Calculated properties

* Bi2Sb2STe5 (space group Cm), neutral Sb vacancy (site 2 of 2), 30-atom cell, from the pure elements: PBEsol+D3 (remark: doubtful: it includes the strain energy of another functional's geometry) ΔE_f 2.4 eV
* RbLiSnBr3Cl3 (space group P1): SevenNet-l3i5+D3(BJ) (machine-learned potential) formation energy -1.4 eV atom⁻¹
* LaAu2AgAl2 (space group P-3m1): BEEF-vdW DOS near E_F (about ±0.4 eV) 0.509 states/eV per atom
* (110)-oriented MoO2 surface (space group Fm-3m), 8.7 Å film: TASK conduction band minimum below the vacuum level 3.0 eV
* TaW2Mo (space group Pmmm), neutral W vacancy (next to 4 Mo and 4 W), 32-atom cell, from the pure elements: PET-OMat-S (machine-learned potential) ΔE_f 4.5 eV
* LuScZrO5 (space group Cmc2_1): SCAN0 computed width of the largest electronic gap close to E_F 7.127 eV, computed gap between the highest occupied and lowest unoccupied levels 7.127 eV
* MoReS4 (space group Pm): rVV10 formation energy -0.7 eV atom⁻¹
* Sr2Ag3GaAl4 (space group P-4m2): HSE06 DOS near E_F (about ±0.4 eV) 0.392 states/eV per atom, Voigt–Reuss–Hill shear modulus 25.95 GPa, E_VRH 67.99 GPa, C11 102.0 GPa, C12 24.26 GPa, C13 50.36 GPa